r2SCAN+rVV10 predicts that the band of the rock of CH2 bonded to C and N (mixed with the rock of CH3 bonded to C; the lower in wavenumber of 2 such; 3 modes per cell) at the reacting site before the step O-H* + O-Hf(NEtMe)3* → (O)2Hf(NEtMe)2* + HNEtMe (earlier: Hf(NEtMe)4 binds at O-H and loses NEtMe as HNEtMe) on amorphous SiO2 with a surface OH density of 4.1 nm⁻² (supercell cross-section 1.5 nm²) (remark: not checked against measurements; one small patch, and a learned potential made the glass) has an infrared band strength per cell for out-of-plane polarisation of 1.8 km/mol.
rev-vdW-DF2 predicts that the band of the rock of CH3 bonded to N (mixed with the antisymmetric deformation of CH3 bonded to N; the highest in wavenumber of 3 such; one mode per cell) at the reacting site after the step SiMe3(NMe2) → SiMe3* + NMe2* on adsorbate-free (0001) surface of the α polymorph of Al2O3 (supercell cross-section 1.4 nm²) (remark: not checked against measurements; the product may have lower forms) has an infrared band strength per cell for out-of-plane polarisation of 23 km/mol.
rev-vdW-DF2 gives the band of the antisymmetric Si-H stretch of SiH3 bonded to Ge (2 modes per cell) at the reacting site after the step Si2H6(g) → SiH3* + SiH3* (at two bonded surface atoms (bare Ge and bare Ge)) on otherwise hydrogen-covered silicon (110) face (supercell cross-section 1.3 nm²) (remark: not checked against measurements; the product may have lower forms) an infrared band strength per cell for out-of-plane polarisation of 0.4 km/mol.
PBEsol predicts that the band of the Ge-Cl stretch of Cl bonded to Ge (mixed with the motion of the slab's own bonds; 8 modes per cell) on Cl-terminated Ge(100)-(2×1) (one Cl per dimer atom) (supercell cross-section 1.3 nm²) (remark: not checked against measurements; rough, from few k-points) has an infrared intensity per cell, sum of the two in-plane polarizations of 150 km/mol.
rev-vdW-DF2 gives the band of the antisymmetric Mo-C stretch of C bonded to Mo and O (mixed with the skeletal bend at C bonded to Mo and O; 2 modes per cell) at the reacting site after the step Mo(CO)6 → Mo(CO)5* + CO on β-Si3N4(0001) with 6.0 NH2 and 6.0 NH per nm² (1.5 nm² cell) (remark: not checked against measurements; the product may have lower forms) an infrared band strength per cell for out-of-plane polarisation of 1.1 km/mol.
PBEsol predicts that the band of the scissor of NH2 bonded to Al (one mode per cell) at the reacting site after the step N-H* + SiMe3(NMe2) → N-SiMe3* + HNMe2 on AlN(10-10) with NH2 and H coadsorbed one per site on all first-layer Al and N atoms respectively (supercell cross-section 0.9 nm²) (remark: not checked against measurements; the product may have lower forms; rough, from few k-points) has an infrared intensity per cell, sum of the two in-plane polarizations of 0.1 km/mol.
r2SCAN+rVV10 predicts that the band of the O-H stretch of hydrogen-bonded OH bonded to two Hf (the lower in wavenumber of 2 such; one mode per cell) at the reacting site after the step O-H* + HfI4 → O-HfI3* + HI on hydroxylated monoclinic HfO2(-111) slab carrying 2.3 bridging and 2.3 terminal OH groups per square nanometer (supercell cross-section 1.3 nm²) (remark: not checked against measurements; the product may have lower forms) has an infrared band strength per cell for out-of-plane polarisation of 31 km/mol.
PBEsol gives the band of the rock of SiH3 bonded to Si (mixed with the motion of the slab's own bonds; 4 modes per cell) at the reacting site after the step Si2H6(g) → SiH3* + SiH3* (at the two atoms of one dimer (bare Si and bare Si)) on Si0.5Ge0.5(001)-(2×1) with all other surface sites capped by H (supercell cross-section 2.5 nm²) (remark: not checked against measurements; the product may have lower forms; rough, from few k-points) an infrared intensity per cell, sum of the two in-plane polarizations of 63 km/mol.
r2SCAN+rVV10 gives the band of the O-H stretch of OH bonded to two Zn (the higher in wavenumber of 2 such; one mode per cell) on amorphous InGaZnO4 with a surface OH density of 6.9 nm⁻² (supercell cross-section 1.2 nm²) (remark: not checked against measurements; one small patch, and a learned potential made the glass) an infrared band strength per cell for out-of-plane polarisation of 15 km/mol.
PBEsol predicts that the band of the N-H stretch of hydrogen-bonded NH2 bonded to Ga (3 modes per cell) on GaN(0001), with NH2 on three in four of the top Ga atoms and NH3 on the rest (1.0 nm² cell) (remark: not checked against measurements; the slab has an unscreened polarization field) has an infrared band strength per cell for out-of-plane polarisation of 0.0 km/mol.